crystal & symmetry & system & method & remark & result \\
\hline
La2NP & R-3m & biaxial ε∥ = -1.5%, (0001) plane & DFT-PBEsol & doubtful & density of states within about 0.2 eV of the Fermi energy 0.160 states/eV per atom \\
rock salt gallium monoarsenide & - & - & DFT (LDA) & - & density of states within about 0.2 eV of the Fermi energy 0.552 states/eV per atom; mean magnitude of the group velocity on the Fermi surface 9.690 10⁵ m/s \\